Computed values

crystal; space group; case; theory; remark; result
decomposition of surface-bound BHBr to surface-bound BH and bromine adatom on Mo(110); -; -; harmonic transition-state theory on optB88-vdW//rev-vdW-DF2; the same calculation in rev-vdW-DF2 missed its lab check on barriers; "200 °C forward rate constant, log10(k/s⁻¹) 11.2; 300 °C forward rate constant, log10(k/s⁻¹) 11.4; 400 °C forward rate constant, log10(k/s⁻¹) 11.5; lg(k_rev/s⁻¹) at 300 °C, site-normalised, unit coverages 3.5"
glassy InGaZnO4; -; "Zn atom (bonded to 5 O; 3.81 Å from the defect) at an O vacancy holding one H (charge -1; as H on metal; the missing O was bonded to 1 In and 3 Ga; nearest metals Ga at 2.0 Å, Ga at 2.2 Å, Ga at 2.5 Å, In at 2.5 Å and In at 2.9 Å)"; r2SCAN meta-GGA; "not checked against measurements; a learned potential made the glass; metals trap two of the electrons, and in HSE06 such forms are almost never as stable as charge +1; without the cell's charged background, about 0.2 eV higher per unit of positive charge; with the core hole its sign may differ"; "initial-state zinc 1s core-electron binding energy minus its mean value in the film without defects 0.25 eV; defect-induced initial-state shift in the Zn 1s binding energy of the same atom 0.23 eV"
alpha-quartz SiO2; P3221; vacancy of Si, charge 0, atom: O with 2 O at 1.45 to 1.46 Å, part of the defect; PBEsol ΔSCF on r2SCAN geometries; "such values missed their lab check; less sure, as charge may have moved towards the hole"; O 1s core-electron binding energy shift (ΔCEBE) relative to the pristine lattice 2.84 eV
Cu at the (11-23)[1-100] symmetric tilt grain boundary of hcp Ru; -; Γ = 1/0.83 atoms/nm²; r2SCAN meta-GGA; this method missed its lab check; energy change on moving the solute from a substitutional site in bulk Ru to the most stable segregation site -0.69 eV
reaction CoCl* → Co* + Cl* on Si-terminated CoSi2(111) precovered with 2.7 Co per nm²; -; A = 1.12 nm²; RPBE//rev-vdW-DF2; "this method puts whole depositions too far uphill; the program warned about an electronic state"; reaction energy E_rxn, non-interacting separate adsorbates 0.02 eV
gas-phase dissociative ionization e⁻ + SiH2(PMe3) → SiH(PMe3)⁺ + H + 2 e⁻; -; -; B2GP-PLYP-D3(BJ)//ωB97X-D3(BJ); not checked against measurements; thermochemical reaction threshold ΔE(0 K) 9.32 eV
MgO; -; defect pair of a substitutional boron impurity at the magnesium site and a magnesium monovacancy, minimum-energy configuration at every charge state; HSE06 hybrid DFT; "the supercell may bias an open shell's anisotropy; a charge isn't stable at this strain; not checked against measurements"; change in defect formation energy at +2% biaxial strain in the (001) plane, most favorable orientation, charge state 0 -128 meV
Pb lattice-matched in-plane to an Mo(100) substrate; -; θ = 2 ML; r2SCAN+rVV10; the slab's magnetism may be an artefact; "workfunction 3.74 eV; nearest-neighbor distance from the first layer to substrate Mo 3.00 Å; Bader charge q per atom, first atomic layer -0.16 e; top-layer spin magnetic moment per atom (Hirshfeld, absolute value) 0.00 μ_B"
the reaction 5 Al(C2H5)3(g) + TaBr5(g) → Ta(s) + 5 Al(C2H5)2Br(g) + 5/2 C2H4(g) + 5/2 C2H6(g); -; -; CCSD(T) with measured sublimation enthalpies; -; change in enthalpy on reaction, ΔH, at 298 K -2.53 eV
initially bare Al(110), after adsorbing 2.2 Br per nm²; -; 0.90 nm² cell; r2SCAN+rVV10; -; "average Bader charge on added Br atoms coordinated to 1 Al -0.79 e; mean bonded Br-Al interatomic distance, added Br attached to 1 Al 2.305 Å"
reaction H2* + Br* → HBr* + H* on Al-terminated Al3Ta(110); -; -; rev-vdW-DF2; -; "d_TS(H–H) of the breaking bond 2.36 Å; d(H–Br) at the transition state for the incipient bond 1.46 Å; rigid-slab imaginary frequency at the first-order saddle point, given as a positive number 106 cm^-1; net Bader charge of the adsorbate at the transition state -0.92 e; zero-point energy contribution to the forward activation barrier 0.00 eV"
interstitial O atom in a TiN(001)/amorphous Ta2O5/TiN(001) structure with 5.2 O/nm² added; -; 1.8 Å from the outermost electrode layer at interface 1, areal density 8.6×10¹³ cm⁻²; DFT (PBEsol); "one site in one model; includes a wider rearrangement of the stack; only its sign was checked against measurements"; ΔΦ_e, positive for increasing effective work function 0.11 eV
amorphous ternary oxide containing indium and gallium in a mole ratio of 1 to 2; -; O atom (bonded to 3 Ga at 1.84 to 2.03 Å), sample 1, generated by quenching, no defect introduced; r2SCAN with semicore states; "such values missed their lab check; a learned potential made the glass"; C_Q (e²qQ/h) of ¹⁷O 6.12 MHz
transition state in the aqueous cleavage of the Si-H bond of Si(SiH3)3-H (a cluster model of silicon) by water (helped by H3PO4); -; "3 further explicit waters, etchant at 1 mol/L, direct path with no adduct; at this point: Si-O forms, Si-H breaks and 4 H transfers"; ωB97M-V/SMD//B3LYP-D4; -; "Si-H Wiberg bond order (bond to the leaving group) 0.38; IAO charge on the central Si atom 0.24 e; q_IAO(leaving H) -0.24 e; Wiberg bond index of the forming Si–O bond 0.35"
F substituting for one Al atom at a depth of 2.7 Å in Al-terminated γ-TiAl(110); -; orientation in four-atom-cell notation, F does not stay on the site upon relaxation; r2SCAN+rVV10 on rescaled rev-vdW-DF2 geometries; "the same calculation in rev-vdW-DF2 missed its lab check on pure metals; the slab may have a lower magnetic state"; "incorporation energy of F in place of Al (F supplied by gaseous HF minus ½ H2, displaced atom going to crystalline Al) 1.65 eV; ΔE_seg (this site minus the equivalent site at 5.5 Å depth) -0.10 eV"
β-Si3N4(0001) with 6.0 NH2 and 6.0 NH per nm², after replacing 2.0 NH2 per nm² by Cl; -; 1.50 nm² cell; r2SCAN+rVV10; -; change in vacuum level on surface modification, aligned to the potential in the slab interior 0.83 eV
SiH3⁺ + SiH3SiH + 2e⁻ fragmentation channel of gas-phase SiH(SiH3)2 under electron impact; -; -; B2GP-PLYP-D3(BJ)//ωB97X-D3(BJ); not checked against measurements; thermochemical reaction threshold ΔE(0 K) 10.64 eV
H interstitial in an amorphous Ga-Zn mixed oxide (Ga:Zn = 1:2 by moles of metal); -; charge state -1, H bonded to Ga (1.52 Å) and Zn (2.23 Å), closest O 2.11 Å away from H; r2SCAN meta-GGA; "a learned potential made the glass; this method's wavenumbers just missed their lab check"; "highest harmonic wavenumber of H 2092 cm^-1; net charge on H by Bader partitioning -0.36 e"
initially bare a-HfO2 after replacement of 7.5 O/nm² with F (2 F per O replaced); -; cell area 1.20 nm²; r2SCAN+rVV10; "a rebuilt layer, which a real surface needn't reach; from a provisional projection; one patch of a glass that a learned potential made; the slab may be too thin"; "average F–Hf ICOHP of added F bonded to 2 Hf -4.24 eV; average covalent bond order ICOBI between F and Hf for newly added F bonded to 2 Hf 0.43"
gas-phase dissociative electron attachment e⁻ + GeMe → Ge⁻ + CH3; -; -; r2SCAN-D4//ωB97X-D3(BJ); not checked against measurements; thermochemical reaction threshold ΔE(0 K) 1.06 eV
amorphous In-Ga oxide (In:Ga = 1:5); -; "Ga atom (neighbours O at 1.90, 1.92, 1.97, 1.99 and 2.03 Å; nearest metal Ga at 2.85 Å; 4.62 Å from the defect) at interstitial H (charge 0; as unbonded H; nearest metals Ga at 2.2 Å, Ga at 2.9 Å, Ga at 3.0 Å, Ga at 3.1 Å and Ga at 3.1 Å)"; LAK on r2SCAN geometries; "a learned potential made the glass; this form is never the stable one in HSE06"; "l = 0 component of the spin population in the atom's PAW augmentation sphere 0.001 electrons; p spin population ρ_p inside the atom's PAW sphere 0.002 electrons; d spin density integrated over the atom's PAW sphere 0.000 electrons"
substrate-free alpha-Ga2O3 film (R-3c corundum) with (01-12) orientation and 8 layers of cations; -; reference cell for hkl: 5.0 × 5.0 × 13.4 Å, adsorbate loading per face: 1 H2O per 27 Å²; r2SCAN+rVV10; not checked against measurements; "mean d(M–O_3c) at the surface 1.95 Å; average Bader charge on surface O atoms bonded to 3 cations -1.28 e; mean d(M–O_4c) at the surface 2.01 Å; average Bader charge on surface O atoms bonded to 4 cations -1.30 e; average bond length of surface OH bonded to 1 metal atom 1.86 Å; average Bader charge of surface OH bonded to 1 cation -0.67 e"
gas-phase reaction HN(CH3)2 + SiF(OSiH3)3 → HF + Si(OSiH3)3(N(CH3)2); -; "second reactant: a molecular model of a fluoride; surface modeled: silica"; r2SCAN-D4//ωB97X-D3(BJ); "not checked against measurements; the saddle lies below the separated products"; activation enthalpy at 298 K relative to the separated reactants on the singlet surface 50.1 kJ mol⁻¹
the product complex of the gas-phase protolysis Al(CH3CH(CH3)O)(CH3)2 + HCOOH → Al(HCOO)(CH3)2 + CH3CH(CH3)OH; -; singlet; r2SCAN-D4//ωB97X-D3(BJ); not checked against measurements; enthalpy relative to the separated reactants at 298 K -161.2 kJ mol⁻¹